Calculated properties

## near-interfacial Na_i defect in a SiO2/Si3N4 stack, site in a-Si3N4 at 4.4 Å from interface no. 2, coordinated by 4 N in the +1 state and by 4 N in the -1 state
HSE06 results
remark: one site in one model; a metastable level; this method missed its lab check
vertical transition level relative to the a-Si3N4 valence band maximum, q = +1 → 0: 4.26 eV
energy gained by relaxing the defect in charge state 0 from the geometry of charge state +1: 1.40 eV
vertical transition level relative to the a-Si3N4 valence band maximum, q = 0 → +1: 1.22 eV
energy gained by relaxing the defect in charge state +1 from the geometry of charge state 0: 1.64 eV
configuration-coordinate difference ΔQ between the +1 and 0 charge states: 3.3 amu^½ Å

## gaseous MnH(CO)4, name: tetracarbonylhydridomanganese
binary-encounter-Bethe (BEB) theory on G0W0 levels//ωB97X-D3(BJ) results
remark: not checked against measurements
total ionization cross section at an incident electron energy of 70 eV: 15.9 Å²
total ionization cross section at an incident electron energy of 100 eV: 16.4 Å²
total ionization cross section at an incident electron energy of 200 eV: 14.2 Å²
total ionization cross section at an incident electron energy of 500 eV: 9.05 Å²
total ionization cross section at an incident electron energy of 1000 eV: 5.68 Å²

## amorphous In-Ga-Zn-O (In:Ga:Zn = 5:1:3), Zn atom (bonded to 5 O at 2.00 to 2.17 Å), quenched sample no. 6, free of defects
LAK on r2SCAN geometries results
remark: such values missed their lab check; a learned potential made the glass
⁶⁷Zn quadrupolar coupling constant C_Q: -11.5 MHz

## amorphous In-Zn-O with In:Zn = 1:1, O atom (bonded to 2 In and 2 Zn; 3.79 Å from the defect) at an O vacancy holding one H (charge -1; as H on metal; the missing O was bonded to 3 In; nearest metals In at 2.1 Å, In at 2.2 Å, In at 2.3 Å, Zn at 3.1 Å and Zn at 3.2 Å)
HSE06 on r2SCAN geometries results
remark: such values missed their lab check; a learned potential made the glass; it may ionize in a larger cell; metals trap two of the electrons, and in HSE06 such forms are almost never as stable as charge +1
NQCC C_Q for ¹⁷O: -1.74 MHz

## amine-functionalized monoclinic HfO2(001) bearing 3.8 bridging NH2 and 3.8 bridging OH groups per square nanometer, F atom (bonded to Hf of the surface; accepting an H bond from N; one of 2 alike) of reacted XeF2 (split into Xe (with no bond to the surface) and 2 × F (on Hf)), surface concentration Γ = 0.95 nm⁻²
r2SCAN on r2SCAN+rVV10 geometries results
remark: the surface is metastable, as it has a lower form; other products may be lower
initial-state Bader charge of F (no core hole): -0.76 e
Bader charge on core-ionised F, counting the hole's positive charge: -0.01 e
Bader electron gain ΔN of the adsorbate in response to core ionization (overestimates the transferred charge): 0.22
spread of the F 1s initial-state shifts across like atoms (highest minus lowest): 0.17 eV

## gallium arsenide GaAs in F-43m, Li_i at the As-terminated core of the 90° Shockley partial, Burgers vector 1/6⟨112⟩, line along ⟨110⟩, glide plane (111), core structure: glide set, with the double-period reconstruction, one defect per 16.0 Å of line
r²SCAN results
remark: not checked against measurements; includes the potential of a charged line, which depends on the cell
ε(+1/-1) − E_VBM,bulk at the core: 0.32 eV
ε(-1/-3) − E_VBM,bulk at the core: 0.37 eV

## MgO in Fm-3m, B on Mg's site next to Na on Mg's site, in its lowest form at each charge
HSE06 results
remark: the supercell may bias an open shell's anisotropy; not checked against measurements
ε(+1/0) − E_VBM at ΔV/V = -1.5% (hydrostatic): 0.275 eV
ε(+1/0) − E_VBM at ΔV/V = +1.5% (hydrostatic): 0.351 eV
thermodynamic transition level +1/0 above the valence band edge for -2% biaxial strain on (001), in the most stable defect orientation: 0.195 eV
thermodynamic transition level +1/0 above the valence band edge for +2% biaxial strain on (001), in the most stable defect orientation: 0.396 eV
thermodynamic transition level (+1/0) relative to the valence band maximum, uniaxial stress along [110] giving -1% strain, energetically preferred orientation: 0.258 eV
thermodynamic transition level (+1/0) relative to the valence band maximum, uniaxial stress along [110] giving +1% strain, energetically preferred orientation: 0.286 eV

## atomic H adsorbed on Mo(110) precovered with 1.1 PhMe per nm², periodic surface cell of 1.75 square nanometres
r2SCAN+rVV10//rev-vdW-DF2 results
remark: the same calculation in rev-vdW-DF2 missed its lab check on clean surfaces; the clean surface's cell may differ in width
coverage-induced change in adsorption energy from the clean surface (positive if weaker): -0.01 eV

## HfZrO4 in Pc, N on O's site next to Sr on Hf's site, polar orthorhombic phase, Hf and Zr in alternate (001) planes, charge +2, spin 1/2, on the O site with 2 Hf and 1 Zr at a mean 2.11 Å, about C1 symmetry, nucleus: Zr with 6 O at 1.99 to 2.48 Å and 1 N at 2.23 Å, 2.23 Å from the atom with the most spin
PBEsol on HSE06 geometries results
remark: the isotropic part is numerically unsure by about 3 MHz; the isotropic part lacks core polarization
⁹¹Zr Fermi contact term A_iso: -17.8 MHz

## reaction Ir(hfac)(CO)2* → Ir(hfac)(CO)* + CO* on Ir(211) precovered with 5.5 CH3 per nm², 1.82 nm² cell, hfac: hexafluoroacetylacetonate
harmonic transition-state theory on r2SCAN+rVV10//rev-vdW-DF2 results
remark: the same calculation in rev-vdW-DF2 missed its lab check on clean surfaces' barriers; the saddle has no imaginary mode on a rigid slab; may be too fast, as any rise to the separated fragments isn't counted
log10(k_f/s⁻¹) at 200 °C: 12.5
log10(k_f/s⁻¹) at 300 °C: 12.5
log10(k_f/s⁻¹) at 400 °C: 12.5
log₁₀ of the reaction probability per gas-surface collision at 300 °C, without blocking by the layer: 0.0

## zinc-blende ZnS, Na dopant on a Zn site neighboring an Al dopant on a Zn site (Na_Zn–Al_Zn), charge 0, Cs symmetry, local vibrational mode: the 2nd highest of 5 found about its light atoms, mainly a stretch of S-Al
RPBE at r2SCAN's lattice results
remark: the defect has a further local mode, which wasn't calculated
vibrational wavenumber in the harmonic approximation using a cell with 64 sites and a single k point: 436 cm-1

## Cl diffusion along the (11-21)[1-100] symmetric tilt grain boundary in hcp Ru
RPBE results
remark: the same calculation in r2SCAN missed its lab check
E_seg relative to the most stable bulk Ru site (negative = bound): -1.00 eV

## wurtzite AlN co-doped with Mg (8.33% of cation sites) and Si (8.33% of cation sites), (0001) film with ε_xx = ε_yy = -1% in the film plane, one Al40Mg4Si4N48 SQS supercell, all dipoles reversed together via the layered hexagonal structure
r2SCAN+rVV10 results
cell volume per cation at the saddle point: 18.36 Å^3
lattice parameter ratio c/a of the transition-state structure: 1.454
calculated band-gap energy (at the transition state): 3.9 eV

## the aqueous cleavage of the Ti-O bond of Ti(OH)3-OTi(OH)3 (a cluster model of TiO2) by NH2OH (by its O), 3 further explicit waters, etchant at 1 mol/L, a path on which the metal first binds the new group
r2SCAN-D4/SMD//B3LYP-D4 results
remark: this method missed its lab check; includes the metal's uptake of water; the metal may hold too few waters; forms with a further bridge, which can be much lower, were left out
ΔG(separated reactants → reactant complex) at 25 °C: -5.5 kJ/mol
ΔG at 25 °C from the separated reactants to the first transition state (Ti–O bond formation with hydrogen transfer): -3.9 kJ/mol
Gibbs energy with respect to the infinitely separated reactants of the intermediate with the bond intact and a new group other than water coordinated to the metal at 25 °C: -22.8 kJ/mol
ΔG of TS2 vs. separated reactants (Ti–O cleavage, 25 °C): 22.2 kJ/mol
relative Gibbs energy of the post-reaction complex (25 °C, separated reactants as zero): 5.9 kJ/mol

## wurtzite ZnO co-doped with Na (16.7% of cation sites) and Y (16.7% of cation sites), zero stress, one Zn32Na8Y8O48 special quasirandom structure (SQS)
r2SCAN+rVV10 results
density: 5.079 g/cm3
effective polar phonon frequency (⊥ c): 301 cm-1
ω_eff,∥ of the polar phonons (∥ c): 288 cm-1

## single-layer MoS2 loaded with 5.7 nm⁻² of added O, recoil ejection of SO2 from the surface, outward normal recoil direction for the entire SO2 unit, held by 2 S-O and 1 S-Mo bonds to the surface, S 1.18 Å below the uppermost atom, 1.40 nm² slab at 0 K
r²SCAN results
mean Bader charge on the bonded O neighbors before the kick: -1.22 e

## titanium silicide TiSi in Pnma, Mg diffusion by exchange with a vacancy, Si-site substitution plus Si vacancy, b < c < a cell convention
r²SCAN results
Bader charge of Mg in the lowest-energy configuration: 1.24 e
μ(Mg) in the lowest-energy state: 0 μB
ΔV_rel (ground state): 4.2 Å^3
d_min(Mg-Si) in the lowest-energy configuration: 2.50 angstrom
d_min(Mg-Ti) in the lowest-energy configuration: 2.66 angstrom

## near-interface arsenic vacancy in the HfO2/In-terminated InAs(001) stack, IF 1, upper cation-terminated (001) InAs face against HfO2, depth 8.1 Å in InAs, NN: 4 In
HISS results
remark: one site in one model; the same calculation in HSE06 missed its lab check
(+3/+1) charge transition level above the VBM of InAs: 0.26 eV

## amorphous In-Ga-O with In:Ga = 2:1, In atom (with a share of the trapped electrons; neighbours O at 2.05, 2.09, 2.15 and 2.23 Å; nearest metal In at 2.91 Å; 2.16 Å from the defect) at an O vacancy with one H 2.6 Å away (charge -1; as H on metal; the missing O was bonded to 3 In and 1 Ga; the metals nearest to the vacant site are In at 1.7 Å, Ga at 2.2 Å, In at 2.2 Å, Ga at 2.5 Å and Ga at 3.5 Å)
r²SCAN results
remark: not checked against measurements; a learned potential made the glass; metals trap two of the electrons, and in HSE06 such forms are almost never as stable as charge +1; without the cell's charged background, about 0.2 eV higher per unit of positive charge; with the core hole its sign may differ
initial-state chemical shift of the In 1s binding energy from its mean in the defect-free film: 0.06 eV
defect-induced initial-state shift in the In 1s binding energy of the same atom: 0.73 eV

## Rh_i in amorphous MgAl2O4, q = +1, mean over supercells
r²SCAN results
remark: a learned potential made the glass
Rh Bader charge, initial configuration of migration: 0.53 e
total spin moment at the initial state (IS) of the hop: 2 μB
Rh nearest-neighbor distance before migration: 2.23 angstrom
lattice strain energy of the amorphous network before the migration jump: 0.58 eV

## monoclinic Ga2O3, missing Ga atom neighboring a S dopant on an O site (v_Ga–S_O), with the Ga site 4-coordinated by O (⟨d⟩ = 1.84 Å) and the O site 3-coordinated by Ga (⟨d⟩ = 1.87 Å), net spin moment 1 μ_B at q = +2, 0 μ_B at q = +1, q = +1 metastable
DD-r2SCAN results
remark: it has rearranged away from the named sites; one charge is never the lowest (negative U); the same atoms are lower as another defect
configuration-coordinate difference ΔQ between the q = +2 and q = +1 equilibrium geometries: 4.59 amu^½ Å
largest single-atom relaxation between charge states +2 and +1: 0.35 angstrom

## reaction Ti(N(CH3)2)2Cl2* + H* → Ti(N(CH3)2)2Cl* + HCl* on Si-terminated C49-TiSi2(021) (axes a < c < b)
optB88-vdW//rev-vdW-DF2 results
remark: this method puts whole depositions too far uphill
surface reaction energy ΔE, each adsorbate in its own cell: 1.26 eV

## the gas-phase reaction Ag(C5Me5) → Ag + C5Me5
PBE0-D3(BJ) results
remark: not checked against measurements
ΔS_rxn at 298 K and 1 bar: 122 J/(mol K)

## amorphous In-Ga-Zn-O (In:Ga:Zn = 3:1:1), O atom (bonded to 3 In; to 4 In without the defect; 3.64 Å from the defect) at an O vacancy holding two H (charge 0; as two H on metals; the missing O was bonded to 2 In and 1 Ga; nearest metals In at 1.8 Å, Ga at 2.0 Å, In at 2.9 Å, Zn at 3.1 Å and In at 3.3 Å)
LAK on r2SCAN geometries results
remark: such values missed their lab check; a learned potential made the glass; includes a lasting rearrangement of the glass
NQCC C_Q for ¹⁷O: 3.25 MHz